Simulation summary

Q: What does BLYP give for rhombohedral YNbN2 (R-3m, No. 166)?
A: The density of states N(E) averaged over approximately E_F ± 0.2 eV is 0.410 states/eV per atom and the mean Fermi velocity ⟨v_F⟩ is 4.829 10⁵ m/s.

Task: estimate the PBEsol result for orthorhombic TiW6Ga (Amm2, No. 38) (remark: doubtful: the average over energy may be far from the value at the Fermi level itself, and can even change the other way).
Answer: density of states N(E) averaged over approximately E_F ± 0.2 eV 0.730 states/eV per atom

Q: What does PBEsol give for tetragonal LaPtIn3 (I4mm, No. 107) (+1% equibiaxial strain in (001))?
A: The density of states N(E) averaged over approximately E_F ± 0.2 eV is 0.501 states/eV per atom.

Q: What does r2SCAN+SOC give for Nb3N (P-6m2)?
A: The density of states N(E) averaged over approximately E_F ± 0.2 eV is 0.707 states/eV per atom and the mean Fermi velocity ⟨v_F⟩ is 4.018 10⁵ m/s.

Q: What does PBEsol give for cubic MgRuPdIn (F-43m, No. 216) (-1.6% equibiaxial strain in (111))?
A: The density of states N(E) averaged over approximately E_F ± 0.2 eV is 0.411 states/eV per atom, the mean Fermi velocity ⟨v_F⟩ is 5.611 10⁵ m/s, the elastic strain energy is 7.845 meV atom⁻¹ and the direction-averaged in-plane stress σ_ip (positive for tension) is -5.121 GPa.

Q: What does HSE06 give for monoclinic Nb5Ga (P2/m, No. 10) (uniaxial strain ε = +0.75% along [100])?
A: The density of states N(E) averaged over approximately E_F ± 0.2 eV is 0.719 states/eV per atom.

Task: estimate the HSE06 result for ZrAuGa2 (P4/mmm) (at 1.5 GPa).
Answer: density of states N(E) averaged over approximately E_F ± 0.2 eV 0.287 states/eV per atom and mean Fermi velocity ⟨v_F⟩ 7.959 10⁵ m/s

Task: estimate the vdW-DF3-opt2 result for tetragonal Ti3WAl2 (P4/mmm, No. 123).
Answer: density of states N(E) averaged over approximately E_F ± 0.2 eV 0.671 states/eV per atom

Task: estimate the MS-PBEl result for orthorhombic Ta3In (Cmmm, No. 65).
Answer: density of states N(E) averaged over approximately E_F ± 0.2 eV 0.902 states/eV per atom and mean Fermi velocity ⟨v_F⟩ 3.986 10⁵ m/s

Q: What does LAK give for cubic HfTaF6 (Fm-3m, No. 225) (remark: doubtful: a missing or small moment may come from starting with too little spin, or none)?
A: The density of states N(E) averaged over approximately E_F ± 0.2 eV is 1.134 states/eV per atom.

Task: estimate the LDA result for tetragonal RhPdCu6 (P4/mmm, No. 123) (using the RhNiCu6 cell parameters) (remark: doubtful).
Answer: density of states N(E) averaged over approximately E_F ± 0.2 eV 0.666 states/eV per atom

Task: estimate the HSE06 result for rhombohedral HfInTe2 (R-3m, No. 166) (using the HfInSe2 cell parameters).
Answer: density of states N(E) averaged over approximately E_F ± 0.2 eV 0.376 states/eV per atom and mean Fermi velocity ⟨v_F⟩ 7.886 10⁵ m/s

Task: estimate the r2SCAN+SOC result for orthorhombic TaWV2P4 (Fmm2, No. 42).
Answer: density of states N(E) averaged over approximately E_F ± 0.2 eV 0.404 states/eV per atom

Task: estimate the PBEsol result for trigonal CaScLi2Ga2 (P-3m1, No. 164) (+1.5% equibiaxial strain in (0001)).
Answer: density of states N(E) averaged over approximately E_F ± 0.2 eV 0.637 states/eV per atom, elastic strain energy 3.332 meV atom⁻¹ and direction-averaged in-plane stress σ_ip (positive for tension) 1.611 GPa

Q: What does r2SCAN give for rhombohedral BaPt3 (R-3m, No. 166) (remark: doubtful)?
A: The density of states N(E) averaged over approximately E_F ± 0.2 eV is 0.518 states/eV per atom and the mean Fermi velocity ⟨v_F⟩ is 6.094 10⁵ m/s.

Q: What does revTPSS give for tetragonal Sn2CuIn (P4/mmm, No. 123)?
A: The density of states N(E) averaged over approximately E_F ± 0.2 eV is 0.433 states/eV per atom and the mean Fermi velocity ⟨v_F⟩ is 10.64 10⁵ m/s.